According to r2SCAN, a free-standing 2D crystal of beta-InSe (1 monolayer) has an ionization energy of 6.3 eV.

According to PBE, the (100) face of tetragonal BaSrTiO₄ (I4mm) (3.9 Å slab) has an ionization energy of 4.0 eV.